Calculated properties

the gas-phase reaction B(NEtMe)3 → B(NEtMe)2 + NEtMe was studied in a collision-limit estimate on ωB97M(2)//PBE0-D3(BJ) (remark: not checked against measurements), where its log10 k∞ (s⁻¹), upper bound, 200 °C equals -29.1, its log10 k∞ (s⁻¹), upper bound, 300 °C equals -20.3 and its log10 k∞ (s⁻¹), upper bound, 400 °C equals -14.1.
P21/c Hf0.5Zr0.5O2 with 12.5% of the cations replaced by Tb, charge-balanced by O vacancies at 3.12% site concentration (stress-free, Hf14Zr14Tb4O62 SQS supercell, one configuration) was studied in r²SCAN+rVV10, where its orientationally averaged static dielectric constant, clamped cell equals 18.3, its lowest principal static dielectric constant at constant strain equals 15.7, its intermediate principal static dielectric constant (strain-clamped) equals 18.8 and its largest principal low-frequency dielectric constant, clamped (fixed strain) equals 20.4.
A free-standing 0.61 nm thick (100) film of Al3Sc (Pm-3m) (3 atomic layers, both faces Al-terminated, with 6 Cl atoms/nm² adsorbed in an ordered layer on the top face) was studied in r2SCAN, where its density of states at the Fermi energy per conductor atom equals 0.424 states/(eV atom).
Within r²SCAN + T-matrix and Boltzmann transport, Na on Si's site in β-Si3N4 (P63/m) (charge -3, no free-carrier scattering, 1e20 defects/cm³) (remark: this method missed its lab check on dopants that give free carriers; the defect's scattering is probably a little low; this method makes the pure crystal's conductivity far too high) is found to have an average rate of phonon scattering by defects at 2 THz of 4.1 ns⁻¹, an average rate of phonon scattering by defects at 3 THz of 66 ns⁻¹, an average rate of phonon scattering by defects at 4 THz of 230 ns⁻¹, an average rate of phonon scattering by defects at 6 THz of 300 ns⁻¹, an average rate of phonon scattering by defects at 8 THz of 220 ns⁻¹ and an average rate of phonon scattering by defects at 12 THz of 170 ns⁻¹.